Calculated properties

Within HSE06, Ba2Mn2Ni2Sb3As (C2) is found to have a computed E$_{gap}$ of 0.00 eV.